Simulation summary

At the LC-ωPBE level, Li2S3Si (#9) shows a shear modulus (Hill average) of 19.66 GPa, a Young's modulus (Hill average) of 50.80 GPa, a highest zone-centre vibration of the computed cell of 627.0 cm⁻¹, a Poisson's ratio (Hill average) of 0.292, a longitudinal speed of sound in a polycrystal of 5.769 km/s and a transverse speed of sound in a polycrystal of 3.128 km/s.